Calculated properties

| formula | symmetry | system | functional | remark | net spin magnetisation per cell [Bohr magnetons] | max. atomic spin moment ms [Bohr magnetons] |
|---|---|---|---|---|---|---|
| Ga₂Al₄P₃Sb₃ | P4̄m2, #115 | neutral vacant aluminum site (site 1 of 2), 24-atom supercell | PBEsol | doubtful: the moment doesn't fit the electron count, so bands are partly filled on this k-mesh | 0.697 | 0.056 |
| Ba₂In₂O₅ (barium indium oxide) | P4/mmm, #123 | mercury incorporated on the indium sublattice, 1/8 substitution | LDA | doubtful: the moment doesn't fit the electron count, so bands are partly filled on this k-mesh | 0.816 | 0.148 |
| post-perovskite magnesium metasilicate | - | silver incorporated on the magnesium sublattice, 1/12 substitution | PBEsol | - | 1 | 0.405 |
| Cd₃SnSe₄ | I4̄2m, #121 | lithium incorporated on the tin sublattice, 1/4 substitution | EV93 | doubtful: the moment doesn't fit the electron count, so bands are partly filled on this k-mesh | 0.780 | 0.082 |
| 2H-WS2 | P63/mmc | Cd substituting for W, 1 in 8 | rMS-RPBEl | doubtful: the moment doesn't fit the electron count, so bands are partly filled on this k-mesh | 0.852 | 0.087 |
| Mg2Zn6S5Se3 | P3m1 | Ga substituting for Zn (site 3 of 6), 1 in 18 | r²SCAN | doubtful: the moment doesn't fit the electron count, so bands are partly filled on this k-mesh | 0.875 | 0.244 |
| NaSrCuF6 | P312 | neutral Sr interstitial, 27-atom cell | r2SCAN+rVV10 | - | 4 | 1.230 |
| SrV₃O₇ | Pmmn, #59 | indium incorporated on the vanadium sublattice (10-fold site), 1/12 substitution | DD-r2SCANH | - | 10 | 1.053 |